{"formula": "Cu2 S3 Se1 Sn1 Zn1", "sg": "P1, triclinic", "xc": "DFT-r2SCAN", "magnetic moment per atom [Bohr magnetons per atom]": 0.0}